DFT results

compound	symmetry	case	functional	remark	average electron effective mass [m₀]
Sr3BaO4	Cmmm	-	mBEEF	doubtful	0.56
C2H4O2SSe	Pc	-3% uniaxial strain along [010], other dimensions held	r2SCAN+D3(BJ)	-	1.01
Mg2GaSbN4	Pmc21	-	vdW-DF2	-	0.17
Mg2PN3	Cmc21	+1.2% biaxial strain in the (100) plane	SCAN	-	0.39